Calculated properties

When CuHfSi2 (space group P4/nmm) is calculated with SevenNet-l3i5 (machine-learned potential), the bulk modulus is 144 GPa. We ran PET-OMat-S (machine-learned potential) on Fe3Co2Pt4Ni3 (space group P2/m) and found that its bulk modulus is 147 GPa. We ran rev-vdW-DF2 on FeO4 (space group I-42m) and found that its bulk modulus is 13 GPa. When CdPd2 (space group P6_3/mmc) is calculated with DFT-r2SCAN, the bulk modulus is 138 GPa. When Eu3Pt4Ti (space group P4/mmm) is calculated with PET-OMat-S (machine-learned potential), the bulk modulus is 92 GPa. We ran DFT-r2SCAN on ordered Mg0.5Hg0.5Te (space group C2/c) and found that its bulk modulus is 18 GPa. We ran PET-OMat-S (machine-learned potential) on HfV4Mo (space group Cmmm) (on the lattice of TiV4Mo) and found that its bulk modulus is 200 GPa. When Bi3Ga4Sb (space group R3m) is calculated with PET-MAD-S 1.6 (machine-learned potential), the bulk modulus is 44 GPa.